DFT results

N(CH3)2 adsorbed on Al-terminated NiAl(100); rev-vdW-DF2; Bader charge on the adsorbate (net) -0.92 e; work function shift on adsorption at 1 adsorbate per 1.0 nm² -0.61 eV; wavenumber of the stiffest harmonic adsorbate mode 2957 cm⁻¹
AlH(CH3)2 adsorbed on Al-terminated Al3Ti(110) precovered with 8.6 Br per nm², 1.4 nm² cell; rev-vdW-DF2 (remark: the surface itself rearranges; the layer rearranges into a lower form than its reference; an adsorbed state may be short-lived; the layer has a lower arrangement that the search missed; may include a further rebuilding of the surface); Bader charge on the adsorbate (net) 0.02 e; ΔΦ (after minus before adsorption) -0.26 eV; wavenumber of the stiffest harmonic adsorbate mode 3033 cm⁻¹
Al(CH3)2 adsorbed on Al/Rh-terminated RhAl(110) precovered with 8.9 C per nm², 1.01 nm² cell; rev-vdW-DF2 (remark: the surface itself rearranges; the layer rearranges into a lower form than its reference; the layer has a lower arrangement that the search missed; may include a further rebuilding of the surface; the layer is metastable); Bader charge on the adsorbate (net) 0.69 e; ΔΦ (after minus before adsorption) -0.31 eV; wavenumber of the stiffest harmonic adsorbate mode 3029 cm⁻¹
CHCHCHCH adsorbed on the Al-terminated Ni2Al3(10-11) surface; rev-vdW-DF2; Bader charge on the adsorbate (net) -2.55 e; work function shift on adsorption at 1 adsorbate per 1.21 nm² 0.17 eV; wavenumber of the stiffest harmonic adsorbate mode 3046 cm⁻¹
adsorbed CH2CH2NH2 on Co/Si-terminated CoSi2(110); rev-vdW-DF2; Bader charge on the adsorbate (net) -0.49 e; work function shift on adsorption at 1 adsorbate per 1.21 nm² -0.88 eV; wavenumber of the stiffest harmonic adsorbate mode 3409 cm⁻¹
Ru(acac)3 on the Si-covered Ru(0001) surface (Si coverage 15.7 nm⁻²), 1.59 nm² cell, acac: acetylacetonate; rev-vdW-DF2 (remark: the search may have missed a lower arrangement of the layer); Bader charge on the adsorbate (net) -0.41 e; ΔΦ (after minus before adsorption) -1.13 eV
adsorbed CH3 on tetragonal WSi2(112) (Si termination, Si precoverage 14.5 nm⁻²), surface cell area 1.24 nm²; rev-vdW-DF2 (remark: the surface itself rearranges; an adsorbed state may be short-lived; the search may have missed a lower arrangement of the layer); Bader charge on the adsorbate (net) -0.63 e; ΔΦ (after minus before adsorption) -0.16 eV; wavenumber of the stiffest harmonic adsorbate mode 3028 cm⁻¹
MoO2Cl2 on a fluorinated rutile GeO2(110) slab with 5.6 terminal and 5.6 bridging F per square nanometre, molecular adsorbate, areal density 0.93 nm⁻²; r2SCAN+rVV10 (remark: at best metastable, as a reacted form is lower in r2SCAN+rVV10); Bader charge on the adsorbate (net, positive for electron loss) 0.03 e; change in vacuum level on adsorption 0.14 eV